First-principles data

r2SCAN meta-GGA gives the Cl_O defect in amorphous InGaZnO4 with a low mass density of 4.75 g cm⁻³ (at an O site originally bonded to Zn at 2.06 Å, In at 2.07 Å, In at 2.09 Å) (remark: a learned potential made the glass; not checked against measurements; one site in one model) a reaction energy of filling the O vacancy (negative if favourable) (from ½Cl2, charge 0 when empty and +1 when filled, Fermi level at the conduction band minimum) of -1.85 eV and a reaction energy of filling the O vacancy (negative if favourable) (from ½Cl2, charge +2 when empty and +1 when filled, Fermi level at the conduction band minimum) of -2.49 eV.